DFT results

With HSE, we obtain for a neutral native Al interstitial (Al_i) in Al3GaIn2Sb6 (space group P-4m2) (periodic cell with 24 atoms) a calculated energy gap between occupied and unoccupied states of 0.000 eV.

With PET-OMAD-S (machine-learned potential), we obtain for PdPtSi(010) (space group Amm2) (14.9 Å thick film) (remark: doubtful: the cells may differ in a second way, such as a distortion that only some of them made, so their differences needn't come from the stated change) a surface energy per unit area of 2.01 J m⁻².

Calculations on a substitutional I impurity at the Br site (I_Br) (site 1 of 8) in RbBr4 (space group P1) (site fraction 1/24) with r²SCAN yield a unit cell dimension a of 5.795 angstrom, a lattice constant b of 7.517 angstrom, a c lattice constant of 9.222 angstrom, an average distance from the impurity site to the 2 nearest atoms of 2.900 angstrom and a change in average atomic volume of 1.186 %.

With r²SCAN+D3(BJ)-ATM, we obtain for Cl substituting for Se in a sheet of Mg2SeI2 (1 in 9) an electron work function of 3.16 eV.